First-principles data

H* on clean NiO(100), surface concentration 0.73E14 cm-2 by r2SCAN+rVV10 (remark: no Hubbard U) → shortest interfacial H-Ni bond, adsorbate H to substrate Ni 1.43 angstrom
H2 adsorbed on Al/Ni-terminated NiAl(110) precovered with 7.5 Cl per nm², 0.94 nm² cell by rev-vdW-DF2 → nearest-neighbour H_ads–Ni_surf distance 1.60 angstrom, internal H-H bond length of the adsorbate 0.88 angstrom